DFT results

Compound  Case  Functional  Remark  Nearest-neighbor Y-O distance (charge state +1) [angstrom]  Magnitude of the Y displacement from its lattice site for defect charge +1 [angstrom]
tetragonal barium metatitanate  Ti-site Y (YTi)  DD-RSH-CAM  the perfect host is probably unstable at 0 K  2.14  0.07